{"compound": "BaCaMnS3", "space_group": "#62", "method": "r²SCAN", "elastic stiffness constant C11 [GPa]": 92.0, "elastic stiffness constant C12 [GPa]": 30.1, "elastic stiffness constant C13 [GPa]": 39.1, "elastic stiffness constant C22 [GPa]": 87.4, "elastic stiffness constant C23 [GPa]": 23.3, "elastic stiffness constant C33 [GPa]": 88.3}
{"compound": "Fe6CoAl", "space_group": "#123", "method": "r²SCAN", "width of the photon-energy range with hyperbolic dispersion [eV]": 0.00, "average interband contribution to Im(ε) in the 800–2500 nm range": 36}
{"compound": "BaGaBi", "space_group": "#186", "method": "r²SCAN+rVV10", "optical dielectric constant (real part, 633 nm)": 9.7, "ε2 at 633 nm": 18}
{"compound": "Cs2SiTe2Se", "space_group": "#12", "method": "r²SCAN+rVV10", "V/N [A^3/atom]": 41.6}
{"compound": "Ba4IrO6", "space_group": "#167", "method": "r²SCAN", "net magnetic moment μ [μB per atom]": 0.00}
{"compound": "CeEuN2", "space_group": "#166", "method": "r²SCAN", "reflectance dip wavelength [nm]": 440, "R_min at the reflectivity dip [%]": 27}
{"compound": "PbIn2PaBr8", "space_group": "#10", "method": "r²SCAN+rVV10", "computed smallest direct band-gap energy Eg,dir [eV]": 1.16, "computed fundamental gap including spin–orbit effects [eV]": 0.93}
{"compound": "CrRh2Cu", "space_group": "#123", "method": "r²SCAN", "Cu-site Vzz [×10²¹ V/m²]": -0.54, "electric field gradient asymmetry η at the copper nucleus": 0.00, "Cu quadrupolar coupling constant CQ (absolute value) [MHz]": 2.90, "Cu NQR frequency ν_NQR (highest line) [MHz]": 1.45}
{"compound": "USi3", "space_group": "#221", "method": "r²SCAN", "imaginary dielectric function ε2 (interband only) at 0.5 eV": 32, "imaginary dielectric function ε2 (interband only) at 0.75 eV": 31, "imaginary dielectric function ε2 (interband only) at 1 eV": 65, "imaginary dielectric function ε2 (interband only) at 1.25 eV": 38, "imaginary dielectric function ε2 (interband only) at 1.5 eV": 33, "imaginary dielectric function ε2 (interband only) at 2 eV": 26}
{"compound": "Rb3Cd2FeCl9", "space_group": "#12", "method": "r²SCAN+U+rVV10", "Rb 4p PDOS per atom integrated over occupied states": 6.0, "occupied Rb 4p band centre relative to the VBM [eV]": -9.52, "Cd 4d PDOS per atom integrated over occupied states": 10, "occupied Cd 4d band centre relative to the VBM [eV]": -7.54, "Fe 3d PDOS per atom integrated over occupied states": 6.2, "occupied Fe 3d band centre relative to the VBM [eV]": -3.48}
{"compound": "Cu2InAlSe2S2", "space_group": "#5", "method": "r²SCAN", "effective electron mass at 4° to the a* axis [mₑ]": 0.15, "electron effective mass at 4° from the c axis [mₑ]": 0.17, "conduction-band effective mass along b [mₑ]": 0.18}
{"compound": "TlBiP2S7", "space_group": "P21/c", "method": "r²SCAN", "computed Eg^dir (with SOC) [eV]": 1.85}